Simulation summary

formula  system  method  Ir-C bond length in the transition state (breaking bond) [Å]  magnitude of the TS imaginary frequency with the slab atoms held fixed [cm⁻¹]  net charge on the adsorbate at the saddle point (Bader partitioning) [e]  zero-point vibrational energy correction to the forward reaction barrier [eV]
the reaction Ir(CO)* → Ir* + CO* on Al/Ir-terminated IrAl(110)  -  rev-vdW-DF2  2.38  209  -1.31  -0.04
the reaction Ir(C2H4)(Cp)* → Ir(Cp)* + C2H4* on Ir(211)  -  rev-vdW-DF2  2.38  115  -0.20  -0.15
the reaction Ir(Me-amd)(CO)2* → Ir(Me-amd)(CO)* + CO* on Si-terminated IrSi(011) (axes b < a < c)  Me-amd: N,N'-dimethylacetamidinate  rev-vdW-DF2  2.49  132  -0.81  -0.02